DFT results

We ran harmonic transition-state theory on optB88-vdW//rev-vdW-DF2 on the reaction Co(CH3CH(CH2)NC(CH3)NCH(CH3)CH3)* → Co* + CH3CH(CH2)NC(CH3)NCH(CH3)CH3* on Co/Si-terminated CoSi(100) precovered with 15.4 Si per nm² (1.56 nm² cell) (remark: the same calculation in rev-vdW-DF2 missed its lab check on clean surfaces' barriers; the surface itself rearranges; the layer rearranges into a lower form than its reference; an adsorbed state may be short-lived; the layer is metastable) and found that its log10 of the backward rate constant in site⁻¹ s⁻¹ at 300 °C and unit coverages is -3.2.